crystal	system	theory	Sn–O distance [Å]	Sn–Cl distance [Å]	angle subtended at Sn by Cl and O [degrees]
gaseous SnOCl⁻	singlet, anion of: chlorooxotin	ωB97X-D3(BJ)	1.851	2.551	105